Computed values

Q: What does optB88-vdW//rev-vdW-DF2 give for HCN adsorbed on Si-terminated C54-TiSi2(111) (remark: the same calculation in rev-vdW-DF2 missed its lab check on binding energies)?
A: The harmonic free energy of adsorption at 10 Pa and 200 °C is -0.39 eV, the harmonic free energy of adsorption at 10 Pa and 300 °C is -0.12 eV and the harmonic free energy of adsorption at 10 Pa and 400 °C is 0.14 eV.

Q: What does r²SCAN+rVV10//rev-vdW-DF2 give for CH3 on Ir(111) (remark: the same calculation in rev-vdW-DF2 missed its lab check on binding energies)?
A: The harmonic free energy of adsorption at 10 Pa and 200 °C is -0.97 eV, the harmonic free energy of adsorption at 10 Pa and 300 °C is -0.74 eV and the harmonic free energy of adsorption at 10 Pa and 400 °C is -0.52 eV.

Task: estimate the r²SCAN+rVV10//rev-vdW-DF2 result for HN(CH3)2 on tetragonal WSi2(112) with Si termination (remark: the same calculation in rev-vdW-DF2 missed its lab check on binding energies).
Answer: harmonic free energy of adsorption at 10 Pa and 200 °C -0.30 eV, harmonic free energy of adsorption at 10 Pa and 300 °C -0.05 eV and harmonic free energy of adsorption at 10 Pa and 400 °C 0.20 eV

Task: estimate the rev-vdW-DF2 result for SiCl4 adspecies on the Si termination of NiSi2(111) (remark: this method missed its lab check on binding energies).
Answer: harmonic free energy of adsorption at 10 Pa and 200 °C 0.77 eV, harmonic free energy of adsorption at 10 Pa and 300 °C 1.00 eV and harmonic free energy of adsorption at 10 Pa and 400 °C 1.23 eV

Task: estimate the r²SCAN+rVV10//rev-vdW-DF2 result for SiF2 adsorbed on Si-terminated IrSi(011) (axes b < a < c) (remark: the same calculation in rev-vdW-DF2 missed its lab check on binding energies).
Answer: harmonic free energy of adsorption at 10 Pa and 200 °C -2.11 eV, harmonic free energy of adsorption at 10 Pa and 300 °C -1.85 eV and harmonic free energy of adsorption at 10 Pa and 400 °C -1.59 eV

Task: estimate the optB88-vdW//rev-vdW-DF2 result for NH3 on Ni(111) (remark: the same calculation in rev-vdW-DF2 missed its lab check on binding energies).
Answer: harmonic free energy of adsorption at 10 Pa and 200 °C 0.13 eV, harmonic free energy of adsorption at 10 Pa and 300 °C 0.34 eV and harmonic free energy of adsorption at 10 Pa and 400 °C 0.55 eV

Q: What does rev-vdW-DF2 give for Co(Me-amd)2 adsorbed on Al/Co-terminated CoAl(110) (Me-amd: N,N'-dimethylacetamidinate) (remark: this method missed its lab check on binding energies)?
A: The harmonic free energy of adsorption at 10 Pa and 200 °C is -1.65 eV, the harmonic free energy of adsorption at 10 Pa and 300 °C is -1.23 eV and the harmonic free energy of adsorption at 10 Pa and 400 °C is -0.82 eV.

Q: What does RPBE//rev-vdW-DF2 give for the CH3C(CH2)NH2 adsorbate on the mixed molybdenum/nitrogen termination of beta-Mo2N(001) (remark: the same calculation in rev-vdW-DF2 missed its lab check on binding energies)?
A: The harmonic free energy of adsorption at 10 Pa and 200 °C is 0.64 eV, the harmonic free energy of adsorption at 10 Pa and 300 °C is 0.94 eV and the harmonic free energy of adsorption at 10 Pa and 400 °C is 1.23 eV.

Q: What does rev-vdW-DF2 give for Cl adatom on Co/Si-terminated CoSi(100) (remark: this method missed its lab check on binding energies)?
A: The harmonic free energy of adsorption at 10 Pa and 200 °C is -2.46 eV, the harmonic free energy of adsorption at 10 Pa and 300 °C is -2.25 eV and the harmonic free energy of adsorption at 10 Pa and 400 °C is -2.05 eV.

Task: estimate the optB88-vdW//rev-vdW-DF2 result for CH3CHNCH3 adsorbed on Cu(111) (remark: the same calculation in rev-vdW-DF2 missed its lab check on binding energies).
Answer: harmonic free energy of adsorption at 10 Pa and 200 °C 0.43 eV, harmonic free energy of adsorption at 10 Pa and 300 °C 0.67 eV and harmonic free energy of adsorption at 10 Pa and 400 °C 0.91 eV

Task: estimate the RPBE//rev-vdW-DF2 result for MoOCl3/MoSi2(10-11) (hexagonal phase, Si termination) (remark: the same calculation in rev-vdW-DF2 missed its lab check on binding energies; some starts fell apart, so it may be short-lived).
Answer: harmonic free energy of adsorption at 10 Pa and 200 °C 0.21 eV, harmonic free energy of adsorption at 10 Pa and 300 °C 0.53 eV and harmonic free energy of adsorption at 10 Pa and 400 °C 0.83 eV

Task: estimate the rev-vdW-DF2 result for CH3Br adspecies on the Si termination of Mo3Si(110) (remark: this method missed its lab check on binding energies).
Answer: harmonic free energy of adsorption at 10 Pa and 200 °C 0.52 eV, harmonic free energy of adsorption at 10 Pa and 300 °C 0.74 eV and harmonic free energy of adsorption at 10 Pa and 400 °C 0.96 eV

Task: estimate the r²SCAN+rVV10//rev-vdW-DF2 result for CH3C(CH2)CH3 adspecies on the Al termination of RuAl(100) (remark: the same calculation in rev-vdW-DF2 missed its lab check on binding energies).
Answer: harmonic free energy of adsorption at 10 Pa and 200 °C 0.60 eV, harmonic free energy of adsorption at 10 Pa and 300 °C 0.87 eV and harmonic free energy of adsorption at 10 Pa and 400 °C 1.13 eV

Q: What does r²SCAN+rVV10//rev-vdW-DF2 give for Si-terminated TiSi(210) (lattice constants b < c < a) with adsorbed N2 (remark: the same calculation in rev-vdW-DF2 missed its lab check on binding energies)?
A: The harmonic free energy of adsorption at 10 Pa and 200 °C is 0.39 eV, the harmonic free energy of adsorption at 10 Pa and 300 °C is 0.60 eV and the harmonic free energy of adsorption at 10 Pa and 400 °C is 0.81 eV.

Task: estimate the optB88-vdW//rev-vdW-DF2 result for SiCl4 adspecies on the Si termination of NbSi2(10-12) (remark: the same calculation in rev-vdW-DF2 missed its lab check on binding energies).
Answer: harmonic free energy of adsorption at 10 Pa and 200 °C 0.66 eV, harmonic free energy of adsorption at 10 Pa and 300 °C 0.89 eV and harmonic free energy of adsorption at 10 Pa and 400 °C 1.11 eV

Q: What does rev-vdW-DF2 give for CO2 adsorbed on the N-terminated (10-11) surface of ε-TaN (remark: this method missed its lab check on binding energies)?
A: The harmonic free energy of adsorption at 10 Pa and 200 °C is -1.37 eV, the harmonic free energy of adsorption at 10 Pa and 300 °C is -1.11 eV and the harmonic free energy of adsorption at 10 Pa and 400 °C is -0.86 eV.

Q: What does r²SCAN+rVV10//rev-vdW-DF2 give for CH3NCH2 adsorbed on Co(0001) (remark: the same calculation in rev-vdW-DF2 missed its lab check on binding energies)?
A: The harmonic free energy of adsorption at 10 Pa and 200 °C is -0.36 eV, the harmonic free energy of adsorption at 10 Pa and 300 °C is -0.09 eV and the harmonic free energy of adsorption at 10 Pa and 400 °C is 0.18 eV.

Task: estimate the r²SCAN+rVV10//rev-vdW-DF2 result for SiO adsorbed on the Ni/Si-terminated NiSi(111) surface (remark: the same calculation in rev-vdW-DF2 missed its lab check on binding energies).
Answer: harmonic free energy of adsorption at 10 Pa and 200 °C -2.54 eV, harmonic free energy of adsorption at 10 Pa and 300 °C -2.28 eV and harmonic free energy of adsorption at 10 Pa and 400 °C -2.02 eV

Q: What does rev-vdW-DF2 give for N2 adspecies on the Si termination of Mo5Si3(110) (remark: this method missed its lab check on binding energies)?
A: The harmonic free energy of adsorption at 10 Pa and 200 °C is 0.63 eV, the harmonic free energy of adsorption at 10 Pa and 300 °C is 0.85 eV and the harmonic free energy of adsorption at 10 Pa and 400 °C is 1.08 eV.

Task: estimate the r²SCAN+rVV10//rev-vdW-DF2 result for CpH* on CoSi2(110) (Co/Si termination) (remark: the same calculation in rev-vdW-DF2 missed its lab check on binding energies).
Answer: harmonic free energy of adsorption at 10 Pa and 200 °C -0.47 eV, harmonic free energy of adsorption at 10 Pa and 300 °C -0.17 eV and harmonic free energy of adsorption at 10 Pa and 400 °C 0.11 eV

Task: estimate the rev-vdW-DF2 result for HF adsorbed on Al/Ni-terminated NiAl(110) (remark: this method missed its lab check on binding energies).
Answer: harmonic free energy of adsorption at 10 Pa and 200 °C 0.70 eV, harmonic free energy of adsorption at 10 Pa and 300 °C 0.89 eV and harmonic free energy of adsorption at 10 Pa and 400 °C 1.07 eV

Task: estimate the optB88-vdW//rev-vdW-DF2 result for CH2CHI on Pt(111) (remark: the same calculation in rev-vdW-DF2 missed its lab check on binding energies).
Answer: harmonic free energy of adsorption at 10 Pa and 200 °C -0.71 eV, harmonic free energy of adsorption at 10 Pa and 300 °C -0.43 eV and harmonic free energy of adsorption at 10 Pa and 400 °C -0.15 eV

Task: estimate the RPBE//rev-vdW-DF2 result for MoCl5 adsorbed on Mo(321) (remark: the same calculation in rev-vdW-DF2 missed its lab check on binding energies; some starts fell apart, so it may be short-lived).
Answer: harmonic free energy of adsorption at 10 Pa and 200 °C -3.39 eV, harmonic free energy of adsorption at 10 Pa and 300 °C -3.10 eV and harmonic free energy of adsorption at 10 Pa and 400 °C -2.82 eV

Q: What does optB88-vdW//rev-vdW-DF2 give for the CH2CH2CH2CH2CH2CH2 ring adsorbed on Ru(10-15) (remark: the same calculation in rev-vdW-DF2 missed its lab check on binding energies)?
A: The harmonic free energy of adsorption at 10 Pa and 200 °C is 0.21 eV, the harmonic free energy of adsorption at 10 Pa and 300 °C is 0.45 eV and the harmonic free energy of adsorption at 10 Pa and 400 °C is 0.67 eV.

Task: estimate the optB88-vdW//rev-vdW-DF2 result for AlCpCl2 adsorbed on Al-terminated θ-CuAl2(001) (remark: the same calculation in rev-vdW-DF2 missed its lab check on binding energies).
Answer: harmonic free energy of adsorption at 10 Pa and 200 °C -0.62 eV, harmonic free energy of adsorption at 10 Pa and 300 °C -0.37 eV and harmonic free energy of adsorption at 10 Pa and 400 °C -0.11 eV

Q: What does rev-vdW-DF2 give for Rh(Me-amd)(CO)2 adsorbed on Rh(111) (Me-amd: N,N'-dimethylacetamidinate) (remark: this method missed its lab check on binding energies)?
A: The harmonic free energy of adsorption at 10 Pa and 200 °C is -1.97 eV, the harmonic free energy of adsorption at 10 Pa and 300 °C is -1.63 eV and the harmonic free energy of adsorption at 10 Pa and 400 °C is -1.30 eV.

Q: What does rev-vdW-DF2 give for CH3CH2CHCH2 adsorbed on Si-terminated PtSi(011) (axes b < a < c) (remark: this method missed its lab check on binding energies)?
A: The harmonic free energy of adsorption at 10 Pa and 200 °C is -0.43 eV, the harmonic free energy of adsorption at 10 Pa and 300 °C is -0.14 eV and the harmonic free energy of adsorption at 10 Pa and 400 °C is 0.14 eV.

Task: estimate the optB88-vdW//rev-vdW-DF2 result for cyclo[C(CH3)CH2CH2CH2CH] adsorbed on Al/Sc-terminated Al3Sc(111) (remark: the same calculation in rev-vdW-DF2 missed its lab check on binding energies).
Answer: harmonic free energy of adsorption at 10 Pa and 200 °C 0.52 eV, harmonic free energy of adsorption at 10 Pa and 300 °C 0.77 eV and harmonic free energy of adsorption at 10 Pa and 400 °C 1.01 eV

Q: What does r²SCAN+rVV10//rev-vdW-DF2 give for CH3F adspecies on the Al termination of Al3Ta(110) (remark: the same calculation in rev-vdW-DF2 missed its lab check on binding energies)?
A: The harmonic free energy of adsorption at 10 Pa and 200 °C is 0.71 eV, the harmonic free energy of adsorption at 10 Pa and 300 °C is 0.91 eV and the harmonic free energy of adsorption at 10 Pa and 400 °C is 1.10 eV.

Task: estimate the optB88-vdW//rev-vdW-DF2 result for SiF3I on CsCl-structured RuSi(110), mixed Ru/Si termination (remark: the same calculation in rev-vdW-DF2 missed its lab check on binding energies).
Answer: harmonic free energy of adsorption at 10 Pa and 200 °C 0.66 eV, harmonic free energy of adsorption at 10 Pa and 300 °C 0.91 eV and harmonic free energy of adsorption at 10 Pa and 400 °C 1.14 eV

Task: estimate the optB88-vdW//rev-vdW-DF2 result for Al(CH3CH(CH2)CH3)Br2 adsorbed on Al-terminated Al3Ti(110) (remark: the same calculation in rev-vdW-DF2 missed its lab check on binding energies).
Answer: harmonic free energy of adsorption at 10 Pa and 200 °C -0.62 eV, harmonic free energy of adsorption at 10 Pa and 300 °C -0.34 eV and harmonic free energy of adsorption at 10 Pa and 400 °C -0.06 eV

Q: What does r²SCAN+rVV10//rev-vdW-DF2 give for C2H2(ads) on the mixed Sc–Si termination of ScSi(010) (unit cell edges c < a < b) (remark: the same calculation in rev-vdW-DF2 missed its lab check on binding energies; the program warned about an electronic state)?
A: The harmonic free energy of adsorption at 10 Pa and 200 °C is -0.96 eV, the harmonic free energy of adsorption at 10 Pa and 300 °C is -0.70 eV and the harmonic free energy of adsorption at 10 Pa and 400 °C is -0.44 eV.